Calculated properties

[DFT (LDA)] In1 Se1, free-standing 2D crystal, biaxial strain ε_∥ = +0.75%: VBM depth below vacuum = 6.02 eV
[DFT (PBEsol)] Mo1 S6 V2, free-standing 2D crystal: average nearest-neighbour interatomic distance = 2.327 Å, height difference Δz between the highest and lowest atoms = 3.118 Å, cell length a = 3.126 Å, lattice constant b = 16.23 Å, mean distance between the vanadium site and the 6 closest atoms = 2.328 Å
[SevenNet-0 (machine-learned potential)] Al3 As2 Sb1 (space group P3m1) (remark: without LO-TO splitting): maximum zone-center phonon frequency (no LO-TO splitting) = 325 1/cm
[hybrid DFT (HSE06)] Cd3 Mn1 Se4 (space group Pmm2): net magnetic moment μ = 0.00 μB/atom